Simulation summary

3C-SiC, Ga incorporated on the C sublattice, charge +2, 3 unpaired electrons, no free-carrier scattering, 1e20 defects/cm³ by HSE06 (partly with r2SCAN force constants) + T-matrix and Boltzmann transport (remark: the same calculation in r2SCAN missed its lab check on dopants that give free carriers; the defect's scattering is probably a little low; leaves out scattering by the defect's spin or reorientation; may not be converged in the phonon mesh; from a small supercell, whose images affect the defect strongly) → reduction in lattice thermal conductivity at 300 K 61 %, excess thermal resistivity at 300 K 2.9 m K/kW